Simulation summary

rev-vdW-DF2 predicts that the dissociation of adsorbed HF into adsorbed F and H on Al/Ni-terminated NiAl(110) (remark: not checked against measurements) has a reaction energy for separately adsorbed reactants and products of -1.07 eV. RPBE predicts that GaN (gallium(III) nitride) (space group P6₃mc, hexagonal) (wurtzite structure, under a constant hydrostatic pressure of 8 GPa, in tension along [2-1-10], other stresses relaxed, stress and strain counted from the hydrostatic state) has a true stress σ at a tensile strain of 1% of 2.75 GPa, a true stress σ at a tensile strain of 2.5% of 6.67 GPa, a true stress σ at a tensile strain of 5% of 12.7 GPa, a true stress σ at a tensile strain of 7.5% of 18.0 GPa, a true stress σ at a tensile strain of 10% of 22.6 GPa and a true stress σ at a tensile strain of 12.5% of 26.5 GPa. LAK on r2SCAN geometries gives an O atom (bonded to 1 In, 1 Ga and 2 Zn; 3.44 Å from the defect) at an O vacancy (charge 0; the missing O was bonded to 3 In and 1 Ga; nearest metals In at 1.8 Å, In at 2.0 Å, In at 2.2 Å, Ga at 2.4 Å and Ga at 3.3 Å) in amorphous-phase InGaZnO₄ (remark: such values missed their lab check; a learned potential made the glass) a ¹⁷O quadrupole coupling constant (C_Q) of 0.24 MHz. PBEsol ΔSCF on r2SCAN+rVV10 geometries predicts that a surface O atom (bonded to 2 Si, and to Ru of the adsorbate; 2.1 Å below the adsorbate-free surface's top heavy atom) beside the adsorbed product of the step O-Ru(C5H5)* + H2 → O-RuH* + CpH (earlier: RuCp2 binds at O-H and loses Cp as CpH) on (101) surface of α-cristobalite SiO₂ with a single-silanol density of 4.9 nm⁻² (coverage 0.61 per nm²) (remark: its lab check passed, but had no case like this; the product may have lower forms) has an O 1s core ionization energy (relative to the vacuum level of the surface with no adsorbate, calibrated using one experimental peak) of 537.85 eV and an O 1s binding energy shift relative to the substrate peak of -0.09 eV. harmonic transition-state theory on RPBE//rev-vdW-DF2 gives the elementary step Mo(CH₃)Cl₄* + * → MoCl₄* + CH₃* on Mo(321) (remark: only an estimate, as no saddle converged) a log10 of the rate constant of the forward reaction in s⁻¹ at 200 °C of 6.4, a log10 of the rate constant of the forward reaction in s⁻¹ at 300 °C of 7.5, a log10 of the rate constant of the forward reaction in s⁻¹ at 400 °C of 8.3 and a log10(k_rev/s⁻¹) at 300 °C, per site at unit coverages of -1.7. HISS gives interstitial H in wurtzite AlN (space group P63mc) (net spin 0 μB at charge +1 and 1 μB at charge 0, in a metastable form at charge +1) (remark: one charge is never the lowest (negative U); this method missed its lab check) a charge-state transition level (+/0) referenced to the VBM of 4.55 eV and a charge-state transition level (+/0) under the CBM of 2.07 eV. r2SCAN+rVV10 gives a dangling bond of N3≡Si• type near the Si₃N₄ interface with both polar faces of GaN (1.0 Å into the amorphous Si3N4 from interface 2, the N face, (000-1), of GaN against Si3N4, total charge 0, reaction: Si• + H2 → Si-H + H) (remark: one path at one site in one model; the products have a lower arrangement; not checked against measurements) a reverse energy barrier of 0.14 eV and an EFS − EIS of 0.43 eV. r2SCAN+rVV10 predicts that AlMe2Cl adsorbed on Ru(0001), with a full layer of H in fcc hollows (coverage 0.99 per nm², intact) (remark: not checked against measurements; counts from the monomer, though the vapour can be largely dimers) has an Ead (negative values indicate attraction to the surface) of -0.60 eV.